First-principles data

At the DFT-PBEsol level, VTaNb2N4 in P4/mmm shows a DOS near EF (about ±0.2 eV) of 0.557 states/eV per atom, a spin polarization ratio near the Fermi energy of 10.22 % and a maximum local spin moment of 0.798 Bohr magnetons. At the DFT-PBE level, hexagonal Mn2CoFeGe2 in P-6m2 (remark: doubtful: it includes the strain energy of another functional's geometry) shows a formation energy from the elements of -0.11 eV/atom. At the PET-OMat-S (machine-learned potential) level, triclinic Zn4SnGeSi2N8 in P1 (-1% (001) biaxial strain) shows a strain-induced change in total energy of 2.387 meV atom⁻¹ and an average in-plane stress (tensile positive) of -3.292 GPa. According to MACE-MPA-0 (machine-learned potential), cubic Ta3Sn in Pm-3n (+1.2% (001) biaxial strain) has a strain-induced change in total energy of 5.212 meV atom⁻¹ and an average in-plane stress (tensile positive) of 3.684 GPa.